Simulation summary

Measurements on InN (phase not stated) find a band gap of 0.7 eV (298 K, low doping, approximate). We ran HSE06 on rock-salt indium(III) nitride and found that its calculated electronic band gap is 1.0 eV.